Simulation summary

gas-phase reaction CoF2 → CoF + F by ωB97M-V//PBE0-D3(BJ) (remark: spin-contaminated) => molar reaction enthalpy at 298 K 519.8 kJ/mol
C15b AuBe5, r2SCAN lattice parameters and atomic positions by r2SCAN => resistivity–mean free path product, constant-λ approximation 13.3 ×10⁻¹⁶ Ω m²
wurtzite AlN (space group P6_3mc, hexagonal), As dopant on an Al site, charge -1, spin 1/2, about Cs symmetry, nucleus: Al with 4 N at 1.88 to 1.90 Å, 5.07 Å from the atom with the most spin, mean of 2 alike by HSE06 (remark: this charge is never the stable one; the isotropic part lacks core polarization) => ²⁷Al isotropic hyperfine coupling constant 10.1 MHz, ²⁷Al anisotropic hyperfine constant b (A∥ = a + 2b) 0.78 MHz
amorphous TiO2 surface with an OH density of 4.1 nm⁻², reaction O-H* + Ru(tmm)(CO)3 → O-Ru(CO)3(tmm·H)* (Ru(tmm)(CO)3 = tricarbonyl(trimethylenemethane)ruthenium) at a full inhibitor layer of bis(dimethylamino)dimethylsilane (bound by SiMe2(NMe2)2 + H* → SiC4H12N* + C2H7N; 2.0 per nm²), less one molecule per cell,, surface cell area 1.46 nm² by rev-vdW-DF2//r2SCAN+rVV10 (remark: not checked against measurements; one patch of a glass that a learned potential made) => transition-state energy referenced to the reactants at infinite separation 0.48 eV, transition-state energy relative to the adsorbed state 1.09 eV, E_TS(inhibited) − E_TS(uninhibited), each at its best site 0.13 eV, reaction energy from the separated reactants to the adsorbed products -0.61 eV